The point defect Os_Ga in cubic gallium arsenide (charge 0, spin 1/2, about C3v symmetry, nucleus: As with 4 Ga at 2.45 Å, 6.12 Å from the atom with the most spin, mean of 3 alike) was studied in r2SCAN on HSE06 geometries (remark: sensitive to the k-mesh; the isotropic part lacks core polarization; in a test radical the isotropic part was over 25% off the all-electron value), where its ⁷⁵As isotropic hyperfine coupling constant a_iso equals 57.0 MHz and its ⁷⁵As anisotropic HFCC (A∥ − A_iso)/2 equals 2.61 MHz.